Computed values

Task: estimate the r2SCAN+U+rVV10 result for GdCrBr6 in C2.
Answer: electron effective mass at 7° from [101] 1.4 mₑ, conduction-band effective mass along b 4.7 mₑ and electron effective mass at 6° from [10−1] 20 mₑ

Task: estimate the r2SCAN+rVV10 result for KAlH4P4O14 in P-1.
Answer: electron effective mass at 24° from [01−1] 0.50 mₑ, effective electron mass at 28° to the a* axis 0.53 mₑ and electron effective mass at 8° from [101] 0.56 mₑ

Q: What does r2SCAN+rVV10 give for RbGdTe4 in P4/nbm?
A: The effective mass of conduction electrons within the a–b plane is 0.49 mₑ and the me* along c is 7.1 mₑ.

Q: What does r2SCAN+rVV10 give for CaPb2SnBr8 in P2/m?
A: The conduction-band effective mass along b is 0.42 mₑ, the electron effective mass at 10° from the c axis is 0.93 mₑ and the effective electron mass at 10° to the a* axis is 2.7 mₑ.